According to r²SCAN+rVV10//rev-vdW-DF2, the reaction Hf(cyclo[CCHCHCHCH])Cp(NH)* → HfCp(NH)* + cyclo[CCHCHCHCH]* on Hf/N-terminated HfN(100) (remark: the same calculation in rev-vdW-DF2 missed its lab check) has an activation barrier from the adsorbed reactant of 1.20 eV.
At the hybrid DFT (HSE06) level, hydrogen interstitial near the interface of nitrided SiO2 on polar 4H-SiC surfaces (0.3 Å into the amorphous SiO2 from interface 2, the C face, (000-1), of 4H-SiC against nitrided SiO2, bonded to 1 N at charge +1, bonded to 1 C at charge -1) (remark: one site in one model) shows a net spin moment (charge state +1) of 0.00 μB, a length of the H atom's shortest bond, to N (charge state +1) of 1.025 Å and an intrinsic atomic orbital (IAO) charge of the H atom (charge state +1) of 0.32 e.
At the DFT (r2SCAN) level, an In atom (with a share of the trapped electrons; neighbours O at 2.10, 2.12, 2.17 and 2.63 Å; nearest metal In at 2.95 Å; 3.96 Å from the defect) at interstitial H (charge -1; as a hydroxyl; nearest metals In at 2.5 Å, In at 2.7 Å, In at 2.8 Å, In at 3.2 Å and In at 3.3 Å) in amorphous In-Ga-Zn-O (In:Ga:Zn = 4:1:1) (remark: a learned potential made the glass; metals trap two of the electrons, and in HSE06 such forms are almost never as stable as charge +1; includes a lasting rearrangement of the glass) shows a gain of s electrons in the atom's sphere (relative to the same atom without the defect) of 0.12.
At the HSE06 on r²SCAN+rVV10 geometries level, a free-standing (101) film of 8 cation layers cut from polar orthorhombic (Pca21) Hf0.5Zr0.5O2 (polar axis c, Hf and Zr in alternate planes, with 1 × (O replaced by 2 F) on each face per 37 Å² cell) (remark: not checked against measurements; the bare film is only metastable; it may have no barrier to the lower form; only metastable) shows a change in ionisation energy from the bare film (from the bulk band edge, mean of both faces) of 1.87 eV.
According to ωB97M-V/SMD//B3LYP-D4 with no outer waters, the aqueous equilibrium [Sb(H3SiO4)(OH)2] + H4SiO4 ⇌ [Sb(H3SiO4)2(OH)(H2O)] (ligand, in any protonation state: silicate) (remark: not checked against measurements, and ωB97M-V/SMD's mean absolute error on binding constants is 9.3 log units) has a log10 of the equilibrium constant at 25 °C of -0.6 and a standard Gibbs energy of reaction at 25 °C of 3.5 kJ/mol.
According to a mean-field microkinetic model on r²SCAN+rVV10//rev-vdW-DF2 (worse than guessing on published processes), thermal ALD of MoSi2 on Si-terminated hexagonal MoSi2(10-11) from Mo((CH3)3CN)2(N(CH3)2)2, then SiH3CH3 (doses: 10 Pa for 2 s then 100 Pa for 10 s, with 5 s purges) (remark: this model missed its lab check; growth from the precursor alone may be false; the model has no sink for the precursor's carbon, so any that stays limits growth; saturation is unsure, as dense layers rebuild the surface; no growth of MoSi2, with solid C favoured; that may be false, as this functional puts deposition too far uphill) has a net Mo growth per cycle (200 °C) of 0.00 atoms/nm², a net Si growth per cycle (200 °C) of 0.00 atoms/nm², a net Mo growth per cycle (400 °C) of 0.00 atoms/nm² and a net Si growth per cycle (400 °C) of 0.00 atoms/nm².
According to rev-vdW-DF2, the band of the rock of CH3 bonded to C (mixed with the Si-O stretch of O bonded to Mo and Si; Mo-O stretch of O bonded to Mo and Si; the lower in wavenumber of 2 such; one mode per cell) at the reacting site after the step O-MoCl4* + AlEt3 → O-MoEtCl3* + AlEt2Cl (earlier: MoCl5 binds at O-H and loses Cl as HCl) on α-cristobalite SiO2(101) with a single-silanol density of 4.9 nm⁻² (1.6 nm² cell) (remark: not checked against measurements; the product may have lower forms) has an infrared intensity (per cell, field normal to the surface) of 200 km/mol.
According to LC-ωPBE-D3(BJ)/SMD//B3LYP-D4, Sn-O bond breaking by H2O in the water-solvated Sn(OH)3-OSn(OH)3 cluster model of SnO2 (4 further explicit waters, in pure water, hydrolysis) (remark: this method missed its lab check; includes the metal's uptake of water; the metal may hold too few waters; forms with a further bridge, which can be much lower, were left out) has a Gibbs energy of the reactant complex relative to the separated reactants (25 °C) of -101.5 kJ/mol, a Gibbs energy of the transition state relative to the separated reactants (Sn-O breaks and H transfer, 25 °C) of -58.3 kJ/mol and a Gibbs energy of the product complex relative to the separated reactants (25 °C) of -76.0 kJ/mol.